optB88-vdW//rev-vdW-DF2 gives Al(dmap)I adsorbed on Al/Cu-terminated η2-CuAl(001) (axes b < c < a) (dmap: 1-dimethylamino-2-propoxide) (remark: the same calculation in rev-vdW-DF2 missed its lab check) a formation energy relative to Al(s), CH4(g), H2O(g), NH3(g), HI(g) and H2(g) of -0.36 eV.

LAK on r²SCAN geometries predicts that an In atom (bonded to 6 O at 2.10 to 2.40 Å) in a-In-Ga-O (cation ratio In:Ga = 1:1) (defect-free, melt-quenched sample 7) (remark: such values missed their lab check, which had only other elements; a learned potential made the glass) has a C_Q(¹¹⁵In) of -144 MHz.

HSE06 on r²SCAN geometries gives N_Si at the 60° perfect dislocation in Si (Fd-3m, cubic) (Burgers vector 1/2⟨110⟩, line along ⟨110⟩, glide plane (111), core structure: glide set, with a 5/7 ring and its core atoms paired along the line, one defect per 15.4 Å of line) (remark: the same calculation in r2SCAN missed its lab check) a binding energy to the dislocation in charge state 0 (positive = attractive) of 2.18 eV and a binding energy to the dislocation in charge state +1 (positive = attractive) of 2.02 eV.

r²SCAN molecular dynamics gives the recoil ejection of OH from the surface of rearranged form of hydroxylated hexagonal La2O3(0001), with OH (single 6.239 eV recoil event, entire OH fragment knocked perpendicularly away from the surface, initially held by 2 O–La bonds with its O atom 0.76 Å lower than the highest atom, lateral cell area 1.20 nm², 0 K) an OH restoring force (t = 54.62 fs) of 0.59 eV/Å and an OH restoring force (t = 65.12 fs) of 0.47 eV/Å.

CCSD(T)//ωB97X-D3(BJ) predicts that RuOF4 + SiH2Cl2 → RuO(SiHCl2)F3 + HF (silylation, gas phase) (remark: not checked against measurements; its basis overbinds saddles with such heavy atoms, so the barrier is probably too low) has a singlet TS enthalpy relative to isolated reactants (T = 298 K) of 120.0 kJ/mol.

RPBE on r²SCAN geometries gives vacancy-assisted Be migration in Ti2AlC (titanium aluminum carbide) (P6_3/mmc, hexagonal) (occupying the Al lattice site, associated with a missing Al atom) (remark: not checked against measurements) an Eb(solute–vacancy), with Eb > 0 for attraction of 0.05 eV.

r²SCAN+rVV10 predicts that GaEt3 adsorbed on bare rutile SnO2(110) (molecular adsorption, coverage 0.78 nm⁻²) (remark: partly dissociated, with a bond stretched by over 18%; the gap nearly closes, so it's sensitive to the cell and method; at best metastable, as a reacted form is lower in r2SCAN+rVV10) has an adsorbate net charge from Bader analysis of 0.79 e, a vacuum level shift upon adsorption of -1.93 eV and an absolute net spin population of the adsorbate from Hirshfeld analysis of 0.96 μ_B.

PBEsol on rescaled r²SCAN geometries gives C trapped at a vacancy of N in Ta4N5 (I4/m) (the lowest of the inequivalent N sites, C next to 5 Ta, including the vacancy's formation, C taken from CH4 with release of H2, removed N referred to the pure element) (remark: not checked against measurements) a solution energy E_sol excluding zero-point energy of 3.04 eV and a ZPE-corrected solution energy (ZPE from r2SCAN) of 2.52 eV.